Calculated properties

magnesium zinc oxide (MgZnO2) [P3m1] by GGA-PBE (remark: doubtful: it includes the strain energy of another functional's geometry) => E_form -2.0 eV per atom
wurtzite ZnO by PBE+D4 (remark: doubtful: it includes the strain energy of another functional's geometry) => E_form -1.5 eV per atom [experimental value: formation enthalpy = -350.5 kJ/mol, or -1.816 eV/atom (wurtzite, 298.15 K)]
GeSiO4 [Pc] by GGA-PBEsol => E_form -2.3 eV per atom
Pd2GeSi [Pmn21] by r²SCAN (remark: doubtful: it includes the strain energy of another functional's geometry) => E_form -0.5 eV per atom
CrSbS3 [P3m1] by LDA (remark: doubtful: it includes the strain energy of another functional's geometry) => E_form -0.3 eV per atom
tin copper sulfide (SnCuS2) [P4mm] by rev-vdW-DF2 => E_form -0.3 eV per atom
B3AlN4 [P3m1] by LDA (remark: doubtful: it includes the strain energy of another functional's geometry) => E_form -1.6 eV per atom
W2Se3Te [C2/m], ultrathin sheet, 1-layer-thick film by r²SCAN+D3(BJ) => E_form -0.4 eV per atom
titanium tin sulfide (TiSn4S10) [C2/m], ultrathin sheet, 1-layer-thick film by PBE+D3(BJ) => E_form -0.6 eV per atom
Al-Cu compound AlCu [P4/mmm] by PET-OMat-S (machine-learned potential) => E_form -0.2 eV per atom [experimental value: AlCu (C2/m): formation enthalpy = -9.5 kcal/mol (298 K)]
Ga5AlN4P2 [Cm] by GGA-PBE => E_form -0.4 eV per atom
CsNa2BO3 [Pmmn] by GGA-PBEsol (remark: doubtful: it includes the strain energy of another functional's geometry) => E_form -2.0 eV per atom